{"formula": "Ta3 W5", "sg": "No. 25", "xc": "r²SCAN", "electron-phonon coupling constant λ": 0.677, "electrons' mean free path at 300 K [nm]": 3.205}